First-principles data

compound; symmetry; case; functional; remark; electron effective mass m* [m_e]
Mo2S3Te; Cm; sheet, 2 layers; GLLB-SC; -; 0.58
ordered In0.375Ga0.125Al0.5P0.75As0.25; Cm, no. 8; -; mBJ; -; 0.22
berndtite (SnS2); P-3m1, no. 164; -; r²SCAN+rVV10; -; 0.43
ordered Cd0.5Zn0.5MoO4; P2, no. 3; -; DFT-PBEsol; doubtful; 1.49
Li2SbAsO6; R3, no. 146; -; mBJ; -; 0.61
GaSe; C2/m, no. 12; isolated sheet, 3-layer stack; DFT (LDA); -; 0.36
Al4As3PO16; I-4, no. 82; -; DFT (LDA); -; 0.67
Hf4PbSnBa2O12; Pmm2, no. 25; -; AM05; -; 1.09